Simulation summary

When Sn2P2S6 (Pc) is calculated with DFT-HSE06, the calculated electronic band gap is 2.8 eV. We ran DFT-HSE06 on Cu2Se3Te (Cc, #9) and found that its calculated electronic band gap is 1.1 eV. We ran DFT-HSE06 on BaSrMgAs2 (Cmc21) and found that its calculated electronic band gap is 1.7 eV. We ran DFT-HSE06 on CaScNpO6 (P-31c) and found that its calculated electronic band gap is 3.1 eV. We ran DFT-HSE06 on F11OV3 (P21, #4) and found that its calculated electronic band gap is 3.6 eV. We ran r2SCAN+rVV10 on Rb2Pm2US6 (C2/m) (remark: 4f levels left out) and found that its calculated electronic band gap is 0.9 eV. When Ni2TiSi (P63/mmc) is calculated with DFT-r2SCAN, the calculated electronic band gap is 0.0 eV. We ran DFT-HSE06 on Ca5Mn5O24Sr3Ti3 (P1, #1) and found that its calculated electronic band gap is 2.3 eV. When MnN4SrZr2 (Cmcm, #63) is calculated with DFT-HSE06, the calculated electronic band gap is 0.2 eV. When C3H5NO3 (P21/c) is calculated with DFT-HSE06, the calculated electronic band gap is 6.3 eV. We ran DFT-HSE06 on F7Fr3U (Cm, #8) and found that its calculated electronic band gap is 3.6 eV. We ran DFT-HSE06 on CoGe13PSi17 (Pm, #6) and found that its calculated electronic band gap is 0.0 eV.